According to r²SCAN+rVV10, CaIr3PtSn3Sb9 (space group R3) has a crystallographic density Dx of 9.21 g/cm3 and a crystal binding energy relative to isolated atoms of 4.40 eV/atom.
According to r²SCAN+rVV10, Be3SiSb2Te2 (space group P-4m2) has an elastic shear modulus of 44 GPa and an elastic modulus of 106 GPa.
According to DD-r²SCANH with spin-orbit coupling, antimony telluroiodide (SbTeI) (space group C2/m) has a theoretical band-gap energy of 1.18 eV. As measured, SbTeI (phase not stated) has an optical gap of 1.25 eV (along c, light polarised E parallel to c).
According to isotropic Eliashberg theory in r²SCAN, NdBi2 (space group Cmce) has a Tc obtained from the isotropic Eliashberg equations with the r²SCAN functional of 0.0 K.